First-principles data

1. single W adatom on Mo(110) with Ag in a quarter of its top layer: transition-state theory on PBEsol with r2SCAN+rVV10's prefactor (remark: not checked against measurements; the adatom is metastable, as it's lower once it enters or rearranges the surface; the added element's arrangement is assumed; the prefactor is assumed, and may be tenfold off) rate constant k_ex(25 °C) per path for exchange with a surface atom 1.3e-18 s⁻¹, rate constant k_ex(100 °C) per path for exchange with a surface atom 1.6e-12 s⁻¹, rate constant k_ex(250 °C) per path for exchange with a surface atom 1.4e-05 s⁻¹, rate constant k_ex(400 °C) per path for exchange with a surface atom 0.095 s⁻¹
2. a single Co adatom on Cu(111) with Mn in a quarter of its top layer: transition-state theory on r2SCAN+rVV10 with PBEsol's prefactor (remark: not checked against measurements; the added element's arrangement is assumed; the prefactor is assumed, and may be tenfold off) rate constant k_ex(25 °C) per path for exchange with a surface atom 0.00024 s⁻¹, rate constant k_ex(100 °C) per path for exchange with a surface atom 0.42 s⁻¹, rate constant k_ex(250 °C) per path for exchange with a surface atom 2100 s⁻¹, rate constant k_ex(400 °C) per path for exchange with a surface atom 230000 s⁻¹
3. a single Al adatom on Au(111) under 3% of biaxial tension: transition-state theory on PBEsol with r2SCAN+rVV10's prefactor (remark: not checked against measurements; the adatom is metastable, as it's lower once it enters or rearranges the surface; the prefactor is assumed, and may be tenfold off) rate constant k_ex(25 °C) per path for exchange with a surface atom 2.5e+10 s⁻¹, rate constant k_ex(100 °C) per path for exchange with a surface atom 7.4e+10 s⁻¹, rate constant k_ex(250 °C) per path for exchange with a surface atom 2.6e+11 s⁻¹